monoclinic hafnia (space group P2_1/c), complex of substitutional Al on the Hf site and a Cu interstitial, charge -1, spin 1/2, about C1 symmetry, nucleus: O with 1 Al at 1.89 Å, 1 Cu at 1.95 Å and 2 Hf at 2.12 to 2.16 Å, 1.95 Å from the atom with the most spin by hybrid DFT (HSE06) (remark: this charge is never the stable one; the sign means little, as η is near 1) => quadrupole coupling eQVzz/h of ¹⁷O -1.87 MHz, field-gradient asymmetry η 0.94